An O atom (bonded to 3 Ga; 3.55 Å from the defect) (the higher in coupling of 2 such) at interstitial H (charge +1; as a hydroxyl; nearest metals Ga at 2.4 Å, Ga at 2.5 Å, Ga at 2.6 Å, Ga at 2.6 Å and Ga at 2.7 Å) in amorphous Ga₂O₃ was studied in HSE06 on r²SCAN geometries (remark: such values missed their lab check; a learned potential made the glass), where its ¹⁷O C_Q equals 6.26 MHz.